Simulation summary

Within r2SCAN with HSE06 band edges, the interface between Ta5Si3 and Si(001), with interfacial Al (remark: this method failed its lab check) is found to have an Ec − EF at the interface of 0.45 eV and an EF − Ev at the interface of 0.67 eV.
the interface between PtSi and InAlP2(001) was studied in r2SCAN with HSE06 band edges (remark: this method failed a lab check: a barrier's change between two contacts on one III–V crystal; this method failed a lab check: a barrier's change between two nitrides or other such compounds on Si or Ge), where its Ec − EF at the interface equals 1.28 eV and its EF − Ev at the interface equals 0.95 eV.
Within r2SCAN+rVV10 with HSE06 band edges, a TaRu(101) (P4/mmm) contact on CdZnTe2(112) (P-4m2) [zincblende (110)] (remark: this method failed a lab check: a barrier's change between two metals on one substrate) is found to have an Ec − EF at the interface of 0.00 eV and an EF − Ev at the interface of 1.53 eV.
Within r2SCAN with HSE06 band edges, the interface between TaPd2 and 4H-SiC(0001) (remark: this method failed its lab check) is found to have an Ec − EF at the interface of 1.49 eV and an EF − Ev at the interface of 1.65 eV.
the interface between LaPt5 and diamond(001) was studied in r2SCAN with HSE06 band edges (remark: this method failed its lab check), where its Ec − EF at the interface equals 4.05 eV and its EF − Ev at the interface equals 1.24 eV.
the interface between SrSi and Si(001), with interfacial S was studied in r2SCAN with HSE06 band edges (remark: this method failed its lab check), where its Ec − EF at the interface equals 0.36 eV and its EF − Ev at the interface equals 0.76 eV.
Within r2SCAN with hybrid band edges, amorphous Y0.6Hf0.4O1.7 on GaN (remark: a learned potential made the glass; this method failed a lab check: barrier for electrons) is found to have a conduction-edge offset (Y0.6Hf0.4O1.7 minus GaN) of 1.695 eV.
Within r2SCAN with HSE06 band edges, Zr2Ag on β-Ga2O3(001) (remark: this method failed its lab check) is found to have an Ec − EF at the interface of -0.01 eV and an EF − Ev at the interface of 4.19 eV.
Within r2SCAN+rVV10 with HSE06 band edges, Cmcm VB(010) on I-42d AgGaSe2(101) (remark: this method failed a lab check: a barrier's change between two metals on one substrate) is found to have an Ec − EF at the interface of 0.24 eV and an EF − Ev at the interface of 1.15 eV.
Within r2SCAN+rVV10 with HSE06 band edges, 1L α-In2Se3 (octahedral In down) contacted by NbSe2 (remark: this method failed a lab check: a barrier's change between two contacts, against spectra) is found to have an Ec − EF at the interface of 0.377 eV and an EF − Ev at the interface of 1.161 eV.
Within r2SCAN with hybrid band edges, amorphous MgO on 1L WSe2 (remark: a learned potential made the glass; this method failed its lab check) is found to have a conduction-edge offset (MgO minus WSe2) of 2.103 eV and a valence-edge offset (barrier for holes from WSe2 into MgO) of 1.795 eV.
Within r2SCAN with HSE06 band edges, YGa2 on ZnTe(001) (remark: this method failed its lab check) is found to have an Ec − EF at the interface of 0.37 eV and an EF − Ev at the interface of 1.59 eV.
Within r2SCAN with HSE06 band edges, YIn3 on AlGaN2(000-1) (remark: this method failed its lab check) is found to have an Ec − EF at the interface of 0.80 eV and an EF − Ev at the interface of 3.38 eV.
Within r2SCAN with HSE06 band edges, the interface between NbPt2 and AlP(001) (remark: this method failed its lab check) is found to have an Ec − EF at the interface of 0.86 eV and an EF − Ev at the interface of 1.40 eV.
Within r2SCAN with HSE06 band edges, the interface between ZrNi and Ge(111) (remark: this method failed its lab check) is found to have an Ec − EF at the interface of 0.39 eV and an EF − Ev at the interface of 0.26 eV.
Within r2SCAN+rVV10 with HSE06 band edges, I41/amd MoB(001) on P42/mnm MgF2(100) (remark: this method failed a lab check: a barrier's change between two metals on one substrate) is found to have an Ec − EF at the interface of 2.93 eV and an EF − Ev at the interface of 6.71 eV.
Within r2SCAN with hybrid band edges, amorphous Hf0.8Al0.2O1.38N0.35 on monolayer WSe2 (remark: a learned potential made the glass; this method failed its lab check) is found to have a conduction-edge offset (Hf0.8Al0.2O1.38N0.35 minus WSe2) of 1.366 eV and a valence-edge offset (barrier for holes from WSe2 into Hf0.8Al0.2O1.38N0.35) of 1.744 eV.
a La(0001) (P63/mmc) contact on MoS2(0001) (P63/mmc) was studied in r2SCAN+rVV10 with HSE06 band edges (remark: this method failed a lab check: a barrier's change between two metals on one substrate), where its Ec − EF at the interface equals 0.49 eV and its EF − Ev at the interface equals 0.95 eV.
Within r2SCAN+rVV10 with HSE06 band edges, a BaMoO3(110) (Pm-3m) contact on CuBSe2(101) (I-42d) (remark: this method failed a lab check: a barrier's change between two metals on one substrate) is found to have an Ec − EF at the interface of 1.47 eV and an EF − Ev at the interface of 0.88 eV.
amorphous Si0.7Sc0.3O1.85 on 4H-SiC was studied in r2SCAN with hybrid band edges (remark: a learned potential made the glass; this method failed a lab check: barrier for electrons), where its conduction-edge offset (Si0.7Sc0.3O1.85 minus 4H-SiC) equals 2.354 eV.
Within r2SCAN+rVV10 with HSE06 band edges, 1L ZrS2 contacted by Sb(0001) (remark: this method failed a lab check: a barrier's change between two contacts, against spectra) is found to have an Ec − EF at the interface of 0.25 eV and an EF − Ev at the interface of 1.736 eV.
Fd-3m ScNi2(111) on P4/nmm LaCuOSe(101) was studied in r2SCAN+rVV10 with HSE06 band edges (remark: this method failed a lab check: a barrier's change between two metals on one substrate), where its Ec − EF at the interface equals 1.51 eV and its EF − Ev at the interface equals 1.12 eV.
Within r2SCAN with HSE06 band edges, ErPt2 on ZnO(10-10) (remark: this method failed its lab check; 4f levels left out) is found to have an Ec − EF at the interface of -0.24 eV and an EF − Ev at the interface of 2.74 eV.
Within r2SCAN, In_Si at the NiSi(001)/Si(001) interface (1.12 x 10^14 cm^-2) (remark: an idealized interface; this method failed its lab check) is found to have an electron injection barrier at the contact of 0.63 eV and a SBH for holes of 0.15 eV.
Within r2SCAN with HSE06 band edges, the interface between Pd3B and GaP(001) (remark: this method failed its lab check) is found to have an Ec − EF at the interface of 1.36 eV and an EF − Ev at the interface of 0.87 eV.
Within r2SCAN with HSE06 band edges, the interface between TiSi2 and GaAs(001) (remark: this method failed a lab check: a barrier's change between two contacts on one III–V crystal; this method failed a lab check: a barrier's change between two nitrides or other such compounds on Si or Ge) is found to have an Ec − EF at the interface of 0.56 eV and an EF − Ev at the interface of 0.67 eV. As measured, TiSi2 on GaAs has a Schottky barrier for electrons of 0.76 eV (after RTA, ideality factor 1.09).
Within r2SCAN+rVV10 with HSE06 band edges, 1L GaSe contacted by Mo(111) (remark: this method failed a lab check: a barrier's change between two contacts, against spectra) is found to have an Ec − EF at the interface of 0.985 eV and an EF − Ev at the interface of 2.003 eV.
1L WSi2N4 contacted by TaS2 was studied in r2SCAN+rVV10 with HSE06 band edges (remark: this method failed a lab check: a barrier's change between two contacts, against spectra), where its Ec − EF at the interface equals 2.37 eV and its EF − Ev at the interface equals 0.324 eV.
Within r2SCAN, Si→Al substitution at the Sc3Si5(11-20)/Si(001) junction interface (1.12 x 10^14 cm^-2) (remark: a nearly equal site gives another shift; an idealized interface; this method failed its lab check) is found to have an electron injection barrier at the contact of 0.19 eV and a SBH for holes of 0.58 eV.
amorphous Sc2O3 on InSb was studied in r2SCAN with hybrid band edges (remark: a learned potential made the glass; this method failed its lab check), where its conduction-edge offset (Sc2O3 minus InSb) equals 3.278 eV and its valence-edge offset (barrier for holes from InSb into Sc2O3) equals 2.483 eV.
Be(0001) on La2O3(0001) (A-type sesquioxide structure) was studied in r2SCAN+rVV10 with HSE06 band edges, where its Ec − EF at the interface equals 2.37 eV.
Within r2SCAN with HSE06 band edges, the interface between Sc3Si5 and Si(111), with interfacial Pt (remark: this method failed its lab check) is found to have an Ec − EF at the interface of 0.23 eV and an EF − Ev at the interface of 0.89 eV.